| crystal | space group | case | theory | remark | surface energy [J/m²] |
|---|---|---|---|---|---|
| Bi8Te3 (bismuth telluride) | R-3m, rhombohedral | (0001) face | DFT-r2SCAN | - | 0.10 |
| ordered Ba0.5Sr0.5AuBi(01-12) surface | P-3m1, trigonal | - | r2SCAN+rVV10 | - | 0.69 |
| intermetallic Sc16AgAl47(110) surface | I4/mmm, tetragonal | - | DFT-r2SCAN | - | 1.45 |
| In8W(PF6)7F6(100) surface | P-1, triclinic | - | DFT-r2SCAN | - | 0.07 |
| La3Co2Al3 | Cmcm | (113) surface | DFT-r2SCAN | - | 1.05 |
| intermetallic Ta3Re(110) surface | Fm-3m, cubic | - | DFT-r2SCAN | - | 2.88 |
| Sc2SiTe(10-17) surface | R-3m, rhombohedral | - | DFT-r2SCAN | - | 0.81 |
| TaIrSi (tantalum iridium silicide) | Pnma, orthorhombic | (112) face | r2SCAN+rVV10 | - | 2.76 |
| Sr4Bi2O (strontium bismuth oxide) | I4mm, tetragonal | (103) face | r2SCAN+rVV10 | may be polar | 0.82 |
| Hf6CO(10-10) surface | P-31c, trigonal | - | DFT-r2SCAN | - | 1.92 |
| BeZnSi2P4(211) surface | I-4, tetragonal | - | DFT-r2SCAN | - | 1.15 |
| intermetallic Fe5Ir4(211) surface | I4/mmm, tetragonal | - | DFT-r2SCAN | - | 2.43 |
| Hf2IrN2 | I4/mmm | (112) surface | DFT-PBEsol | - | 2.20 |
| Ni2GaS3 (nickel gallium sulfide) | Cc, monoclinic | (33-1) face | DFT-r2SCAN | - | 0.57 |
| Y2CTe(10-14) surface | R-3m, rhombohedral | - | DFT-r2SCAN | - | 0.60 |
| Mg2Mn2Nb2O9 (magnesium manganese niobium oxide) | P-3c1, trigonal | (10-10) face | DFT-r2SCAN | - | 1.12 |
| intermetallic Nb2PtAl3(20-21) surface | P63/mmc, hexagonal | - | r2SCAN+rVV10 | - | 2.45 |
| TiGaSi (titanium gallium silicide) | Cmcm, orthorhombic | (131) face | DFT-r2SCAN | - | 1.55 |
| intermetallic Ti4TaAl3(210) surface | I4/mcm, tetragonal | - | DFT-r2SCAN | - | 2.05 |
| U2Ni21B6 (uranium nickel boride) | Fm-3m, cubic | (111) face, non-spin-polarized | RPBE | - | 1.80 |
| spinel CdRh2O4(100) surface | - | - | DFT-r2SCAN | may be polar | 1.72 |
| ordered BeGe0.5Si0.5P2(121) surface | I-4, tetragonal | - | DFT-r2SCAN | - | 1.24 |
| Ti3CoN (titanium cobalt nitride) | Cmcm, orthorhombic | (001) face | DFT-r2SCAN | - | 2.45 |
| defect chalcopyrite cadmium gallium selenide(103) surface | I-4, tetragonal | - | r2SCAN+rVV10 | - | 0.64 |
| Bi3SbTe6(0001) surface | R3m, rhombohedral | - | r2SCAN+rVV10 | - | 0.16 |
| YAP (yttrium orthoaluminate) | - | (100) face | r2SCAN+rVV10 | - | 1.92 |
| In7WSe20 | P1 | (100) surface | r2SCAN+rVV10 | - | 0.24 |
| intermetallic WIr7(331) surface | Fm-3m, cubic | - | DFT-r2SCAN | - | 3.04 |
| AgZn2InPo4(110) surface | I-42m, tetragonal | - | r2SCAN+rVV10 | - | 0.34 |
| CsMo6Te7 | R-3 | (11-20) surface | RPBE | - | 0.10 |
| intermetallic Ti4NiAg(001) surface | P4/mmm, tetragonal | non-spin-polarized | DFT-PBEsol | - | 1.53 |
| indium vanadate(301) surface | I41/amd, tetragonal | - | DFT-r2SCAN | - | 0.74 |